Simulation summary

1. LaAuGe (P63mc): r2SCAN bulk modulus 86 GPa
2. LiSc3O3N (Pm-3m): r2SCAN bulk modulus 191 GPa
3. BeGa2GeN4 (I-42m): r2SCAN bulk modulus 200 GPa
4. Pd3SeS2 (P42/mmc): r²SCAN+rVV10 bulk modulus 107 GPa
5. CsTl2CuTiTe4 (P212121): PBEsol bulk modulus 18 GPa
6. Ti4N4IBr3 (P4mm): r2SCAN bulk modulus 28 GPa
7. Cu3GeS4 (I-42m): r²SCAN+rVV10 bulk modulus 91 GPa
8. NiRh2Be6 (P-3m1): r2SCAN bulk modulus 184 GPa
9. La7Mo7O30 (P-1): r²SCAN+U bulk modulus 118 GPa
10. La5Rh3 (Pnma): r2SCAN bulk modulus 29 GPa
11. BiCuO2 (P21/m): r2SCAN bulk modulus 49 GPa
12. ScZrNb3C3N2 (R3m): r2SCAN bulk modulus 276 GPa
13. MnGe2O6 (P42/mnm): r²SCAN+U bulk modulus 251 GPa
14. CuFe6Ga2Ge2Te6 (P-3m1): r2SCAN bulk modulus 35 GPa
15. BiSbSe3S (Cm): r²SCAN+rVV10 bulk modulus 30 GPa
16. Bi4Ni2O9 (P21/c): r²SCAN+U bulk modulus 133 GPa